{"compound": "hydroxylated monoclinic HfO2(-111), with 2.3 terminal OH, 2.3 bridging OH and 2.3 H2O per nm²", "system": "one impact of a neutral 50 eV Ar atom, incident along the normal, aimed at a point 0.1 Å from the highest Hf atom, on a line that passes 1.78 Å from O 1.0 Å below the top and 0.10 Å from Hf 2.1 Å below the top, slab at 0 K", "method": "r²SCAN molecular dynamics", "remark": "not checked against measurements; the pseudopotentials make the closest collision's repulsion too high; one trajectory, not a mean", "exit angle of the reflected Ar (from the normal) [degrees]": 10, "scattering angle of the reflected Ar (from its incident direction) [degrees]": 170}
{"compound": "wurtzite ZnO", "system": "complex of a vacancy on the O sublattice and a Cu-for-Zn substitution (V_{O}–Cu_{Zn}), spin magnetic moments of 1 and 0 μB in charge states 0 and -1, respectively", "method": "DD-r²SCAN", "remark": "one charge is never the lowest (negative U)", "transition level above valence band (0/-1) [eV]": 2.44, "transition level below conduction band (0/-1) [eV]": 0.91}
{"compound": "substitutional Cu on an In site with added H near the amorphous HfO₂/amorphous In₂O₃ interface", "system": "at a depth of 3.2 Å in amorphous In₂O₃ from interface 1", "method": "r2SCAN meta-GGA", "remark": "one site in one model; includes a wider rearrangement of the stack; not checked against measurements", "binding energy (positive if bound) relative to a free H atom (charge +4 before and after) [eV]": 5.41, "binding energy (positive if bound) relative to a free H atom (Fermi level at the VBM of amorphous In2O3) [eV]": 4.98}
{"compound": "TaCl₅* ⟶ TaCl₄* + Cl* on a 7.2 nm⁻² Cl-precovered, Al-terminated Al₃Ta(110) surface", "system": "slab cell with a surface area of 1.4 nm²", "method": "optB88-vdW//rev-vdW-DF2", "remark": "the same calculation in rev-vdW-DF2 missed its lab check on clean surfaces' barriers; the barrier may be far too high, as the path may not begin at the reactant's lowest pose; the surface itself rearranges; counts from the reactant's rearranged layer; may include a further rebuilding of the surface; DFT didn't follow the whole path", "energy of the transition state relative to the gas-phase reactant [eV]": 0.41}